low-cristobalite SiO₂ (101) facet terminated by single silanols at 4.9/nm², C atom (in C8H19HfN2O2; bonded to 2 O and C) of the adsorbed product of the step O-Hf(NEtMe)3* + AcOH → O-Hf(NEtMe)2(OAc)* + HNEtMe (earlier: Hf(NEtMe)4 binds at O-H and loses NEtMe as HNEtMe), coverage 0.61 per nm²; r²SCAN on r²SCAN+rVV10 geometries (remark: the product may have lower forms; less sure, as electrons probably drifted into a level that the hole pulls down); net Bader charge of the core-ionized carbon atom, core-hole charge included: 0.40 e; screening electrons gained by the adsorbate with the core hole (Bader count, which overstates charge transfer): 0.10
fluorinated m-HfO₂(1̄11) slab with 18.3 F atoms per nm² of surface, C atom (bonded to O and W; one of 6 alike) of intact adsorbed W(CO)6, coverage 0.76 per nm²; r²SCAN on r²SCAN+rVV10 geometries (remark: the surface is metastable, as it has a lower form; a bond of the surface opens); C Bader charge (ground state): 0.91 e; net Bader charge of the core-ionized carbon atom, core-hole charge included: 0.37 e; screening electrons gained by the adsorbate with the core hole (Bader count, which overstates charge transfer): 0.05; range (max − min) of C 1s shifts over like atoms in the initial-state approximation: 0.58 eV